Calculated properties

r²SCAN+U predicts that MgVO2 in Fd-3m has a quadrupole coupling size (V) of 0.314 MHz, a highest NQR line (V) of 0.067 MHz, a field gradient Vzz (O) of -0.31 ×10²¹ V/m², a field gradient's asymmetry (O) of 0.60, a quadrupole coupling size (O) of 0.193 MHz and a highest NQR line (O) of 0.055 MHz.

r²SCAN predicts that Zr2Ir3In2 in R-3m has a theoretical band gap with spin-orbit coupling of 0.00 eV.

r²SCAN shifted to the HSE06 gap predicts that Ba3Al2ThO8 in P-3m1 has a refractive index at long wavelengths of 1.85, an electronic permittivity of 3.43, a refractive index at 589 nm of 1.88, a birefringence at long wavelengths of 0.059, a birefringence at 589 nm of 0.062 and a Abbe number of 41.

r²SCAN predicts that GaNbF6 in P312 has a theoretical band gap of 3.49 eV.